Q: What does DFT-LDA give for the (110) surface of V₈Co (space group I4/mmm, no. 139) (12.3 Å film) (remark: doubtful: it includes the strain energy of another functional's geometry)?
A: The surface energy is 3.1 J/m².

Q: What does r2SCAN+SOC give for the (101) surface of Sr₂Sb₂Te (space group I4/mmm, no. 139) (4.2 Å film)?
A: The surface energy is 0.4 J/m².

Task: estimate the HSE result for the (010) surface of HfZr3S6 (space group C2/m) (10.7 Å film) (remark: doubtful: it includes the strain energy of another functional's geometry).
Answer: surface energy 0.7 J/m²

Task: estimate the r²SCAN result for the (100) surface of InGa₃Al₂P₆ (space group C2, no. 5) (11.7 Å film).
Answer: surface energy 1.0 J/m²

Task: estimate the r²SCAN result for the (100) surface of Nb₂Au (space group P4/nmm, no. 129) (5.0 Å film).
Answer: surface energy 2.1 J/m²

Task: estimate the PET-OMat-S (machine-learned potential) result for the (010) surface of pyrite-type PdSe₂ (9.0 Å film).
Answer: surface energy 0.2 J/m²

Task: estimate the r²SCAN result for the (11-20) surface of Cs2PtF6 (space group P-3m1) (9.3 Å film).
Answer: surface energy 0.4 J/m²

Q: What does r²SCAN give for the (112̄0) surface of Al₄NP₃ (space group R3m, no. 160) (5.5 Å film)?
A: The surface energy is 0.9 J/m².

Task: estimate the r2SCAN+SOC result for the (100) surface of IrB (space group Cmcm) (6.0 Å film).
Answer: surface energy 2.6 J/m²

Q: What does PET-OMat-S (machine-learned potential) give for the (100) surface of Ni3Cu2Al5 (space group Cmmm) (6.1 Å film)?
A: The surface energy is 1.3 J/m².

Task: estimate the HSE result for the (11-20) surface of RbZnP (space group P-6m2) (8.1 Å film).
Answer: surface energy 0.4 J/m²

Q: What does HSE03 give for the (110) surface of In3Se4 (space group C2/m) (7.6 Å film) (remark: doubtful: it includes the strain energy of another functional's geometry)?
A: The surface energy is 0.2 J/m².

Task: estimate the WC result for the (0001) surface of NiSnO3 (space group R-3) (9.2 Å film).
Answer: surface energy 1.6 J/m²

Q: What does GGA-PBEsol give for the (001) surface of CaAlF6 (space group Fm-3m) (12.1 Å film)?
A: The surface energy is 0.3 J/m².

Q: What does GGA-PBEsol give for the (010) surface of NbCo₆Al₅ (space group Cmmm, no. 65) (12.2 Å film)?
A: The surface energy is 2.0 J/m².

Task: estimate the r²SCAN result for the (11-20) surface of K3Na3Bi2 (space group P3m1) (5.6 Å film).
Answer: surface energy 0.2 J/m²

Task: estimate the DFT-LDA result for the (010) surface of YHOS (space group P2₁/m, no. 11) (9.7 Å film) (remark: doubtful: it includes the strain energy of another functional's geometry).
Answer: surface energy 1.0 J/m²

Task: estimate the GGA-PBEsol result for the (101) surface of Zr₂Sn (space group I4/mcm, no. 140) (8.7 Å film).
Answer: surface energy 1.6 J/m²

Task: estimate the optB88-vdW result for the (100) surface of Ir₅Rh₄ (space group I4/mmm, no. 139) (4.0 Å film) (remark: doubtful: it includes the strain energy of another functional's geometry).
Answer: surface energy 2.8 J/m²

Q: What does r²SCAN give for the (101̄0) surface of Sc₄RhPd₂Au (space group R3̄m, no. 166) (5.3 Å film)?
A: The surface energy is 1.4 J/m².

Q: What does r²SCAN give for the (101̄0) surface of Ag₅Se (space group P6̄2m, no. 189) (17.5 Å film)?
A: The surface energy is 0.6 J/m².

Q: What does r²SCAN give for the (110) surface of Nb4WMo5 (space group P4/mmm) (4.5 Å film)?
A: The surface energy is 2.9 J/m².

Q: What does vdW-DF2 give for the (010) surface of ScNbO₄ (space group C2/c, no. 15) (10.5 Å film) (remark: doubtful: it includes the strain energy of another functional's geometry)?
A: The surface energy is 0.8 J/m².

Q: What does PET-MAD-S 1.6 (machine-learned potential) give for the (100) surface of AuCu₂Zn (space group I4/mmm, no. 139) (3.8 Å film)?
A: The surface energy is 1.3 J/m².

Q: What does r²SCAN give for the (112̄0) surface of MgScS₂ (space group R3̄m, no. 166) (3.6 Å film)?
A: The surface energy is 0.9 J/m².

Q: What does EAM (force field) give for the (101̄1) surface of TiMo₂ (space group P3̄m1, no. 164) (8.9 Å film)?
A: The surface energy is 2.4 J/m².

Task: estimate the PET-MAD-S 1.6 (machine-learned potential) result for the (100) surface of Ti₅Ge (space group Cmmm, no. 65) (3.9 Å film).
Answer: surface energy 1.8 J/m²

Task: estimate the r²SCAN result for the (100) surface of Rb₂AgNbSe₄ (space group Fddd, no. 70) (4.5 Å film) (remark: doubtful: it includes the strain energy of another functional's geometry).
Answer: surface energy 0.9 J/m²

Task: estimate the PET-MAD-S 1.6 (machine-learned potential) result for the (101) surface of Y₅Sn₃ (space group I4/mcm, no. 140) (5.4 Å film).
Answer: surface energy 1.0 J/m²

Q: What does GGA-PBEsol give for the (001) surface of BeP₂ (space group C2/c, no. 15) (7.5 Å film)?
A: The surface energy is 1.5 J/m².

Task: estimate the HSE result for the (101̄0) surface of CaMgSc₂Zn₄ (space group R3̄m, no. 166) (5.4 Å film) (remark: doubtful: it includes the strain energy of another functional's geometry).
Answer: surface energy 0.9 J/m²

Task: estimate the GGA-PBEsol result for the (010) surface of TaPt₂Se₃Te₃ (space group Cm, no. 8) (5.8 Å film).
Answer: surface energy 0.6 J/m²